Calculated properties

## Ba6Ag3O (No. 36)
DFT (r2SCAN) results
Ba–O nearest-neighbor distance: 2.50 Å
Ba–Ag nearest-neighbor distance: 3.35 Å

## Mo2Mn3Si (No. 166)
DFT (r2SCAN) results
minimum Mn–Mn interatomic distance: 2.40 Å
Mn–Si nearest-neighbor distance: 2.42 Å
Mo–Si nearest-neighbor distance: 2.82 Å

## CsCeCoS3 (No. 63)
r²SCAN+rVV10 results
Co–S nearest-neighbor distance: 2.28 Å
Ce–S nearest-neighbor distance: 2.76 Å
Cs–S nearest-neighbor distance: 3.48 Å

## NbRuPdPt (No. 47)
DFT (r2SCAN) results
Nb–Ru nearest-neighbor distance: 2.73 Å
Pd–Pt nearest-neighbor distance: 2.73 Å